crystal, space group, theory, remark, magnetization M [μ_B/atom]
Al2BaS5Zn, No. 4, r2SCAN meta-GGA, -, 0.00
SrYGaTe4, Pnma, r2SCAN meta-GGA, -, 0.00
B4Mn2Ta, No. 71, r2SCAN meta-GGA, -, 0.67
TiW2O7, Pnna, r2SCAN+U+rVV10, the magnetic order is undecided, 0.20